Calculated properties

Compound	Symmetry	Theory	Remark	Electron band mass [m0]
KLiSe	P-6m2	r²SCAN	-	0.32
SrNaN	I4mm	r²SCAN	-	0.18
Li₃AlGa₂O₆	P3̄1m, trigonal	HISS	-	0.49
LaCoH₆	R3̄m, rhombohedral	GGA-PBEsol	-	0.70
Li₂LaAlO₄	I4̄2m, tetragonal	GGA-PBEsol	-	0.79
Sr₃Sn₂O₇	Cmmm, orthorhombic	r²SCAN	-	0.30
BaCuSi₂P₃	P2₁/m, monoclinic	AM05	doubtful: the gap is so narrow that the bands may be inverted	0.26
YSc₄GaN₆	Pmmm, orthorhombic	LAK	doubtful	0.34